Crystal  Symmetry  System  Theory  Remark  Surface energy [J/m²]
CS2  Cmce  (112) surface  r2SCAN+rVV10  -  0.11
GaSi4As  P212121  (101)-oriented surface  DFT-r2SCAN  -  1.19
MgIn2SiP4  I-42m  (211) surface  DFT-r2SCAN  -  0.92
Pt2AlO2  P-3m1  (01-11) surface  DFT-r2SCAN  -  1.35
Sn3TiO5  R3  (10-11)-oriented surface  r2SCAN+rVV10  may be polar  0.89
sulvanite-type VCu3Te4  P-43m  (100)-oriented surface  r2SCAN+rVV10  may be polar  0.66
InNaO2  R-3m  (10-17)-oriented surface  DFT-r2SCAN  -  0.92
Cs5RbIn2Bi2As2  Cm  (10-1) surface  r2SCAN+rVV10  may be polar  0.28
TiPoO4  C2/c  (011)-oriented surface  DFT-r2SCAN  -  0.62
CuPd3Mg4  Im-3m  (110)-oriented surface  DFT-r2SCAN  -  1.16
Al4Ag4Ba  I422  (310)-oriented surface  DFT-r2SCAN  -  0.91
Ga4PbS4  Pa-3  (100)-oriented surface  DFT-r2SCAN  -  0.56
Tl4SiS4  Cc  (11-1)-oriented surface  DFT-r2SCAN  -  0.10
AlSbO4  P2/c  (11-1)-oriented surface  DFT-r2SCAN  -  1.43
In2CsSbAs  I4mm  (001)-oriented surface  DFT-r2SCAN  -  0.18
1T-GeTe2  P-3m1  (11-22)-oriented surface  r2SCAN+D4  perhaps lowered by a distortion  0.14
Na3LiMg4Al2P6O24  C2  (110)-oriented surface  DFT-r2SCAN  perhaps lowered by a distortion  1.25
cubic antiperovskite SnBa3O  -  (110)-oriented surface  r2SCAN+rVV10  -  0.65
CdAuCs6  Amm2  (113)-oriented surface  r2SCAN+rVV10  -  0.14
ordered Sn0.25Ge0.5Si0.25  I-42d  (102)-oriented surface  DFT-r2SCAN  -  1.08
Tc3W  P63/mmc  (0001)-oriented surface  DFT-r2SCAN  -  2.41
Ta7Cu6LuO22  C2  (11-1)-oriented surface  r2SCAN+U  perhaps lowered by a distortion  1.20
Ta6HfTeO20  P-4m2  (201)-oriented surface  DFT-r2SCAN  may be polar  1.28
MgAl4Te7  P1  (01-1) surface  DFT-r2SCAN  -  0.36